Q: What does r2SCAN meta-GGA give for tetragonal Zr<sub>4</sub>Si<sub>3</sub>Sb<sub>5</sub> [P-4m2]?
A: The mean Bader basin volume (Zr) is 14.8 Å³, the mean Bader basin volume (Si) is 20.1 Å³ and the mean Bader basin volume (Sb) is 27.2 Å³.